Simulation summary

gallium phosphide GaP in F4̄3m, nickel interstitial at the Ga-core Lomer edge dislocation, Burgers vector 1/2⟨110⟩, line along ⟨110⟩, glide plane (001), core structure: 5/7 ring, one defect per 15.4 Å of line by r2SCAN (remark: not checked against measurements; includes the potential of a charged line, which depends on the cell; the crystal between the cell's cores is strongly sheared) -> transition level above the bulk valence band (+1/0, at the core) 0.43 eV
Pca2_1 Hf₀.₅Zr₀.₅O₂ (010) slab in vacuum (6 cation layers), polar axis c, Hf and Zr in alternate planes, with 2 H2O taken up on each face per 27 Å² cell by r2SCAN on r2SCAN+rVV10 geometries (remark: not checked against measurements) -> energy relative to the bulk monoclinic (P21/c) phase and free H2O at 0 K 6.9 meV per cation